Calculated properties

OFR2 gives neutral antisite Ge on the Cu sublattice (next to 12 Cu) in cubic Cu₇Ge (Fm-3m) (32-atom cell, Ge-rich) (remark: doubtful: it includes the strain energy of another functional's geometry) a formation energy E_f of 0.15 eV.
PET-OMat-S (machine-learned potential) predicts that hexagonal Y₂HfZrZn₁₂ (P-6m2) has a c44 of 34.19 GPa, a highest zone-center phonon frequency of the computed cell of 215.5 cm^-1, an alloy formation enthalpy from the P-6m2 parent compounds YZrZn₆ and YHfZn₆ of 0.042 meV per atom and a ν (Hill average) of 0.405.